DFT results

rhombohedral Al₃CoTa₂ [R3̄m], Ti_{Ta}, 1 out of 8 by r²SCAN -> substitution energy E_sub 0.05 eV
WC-type NbN, Lu_{Nb}, 1 out of 18 by r²SCAN -> substitution energy E_sub 0.73 eV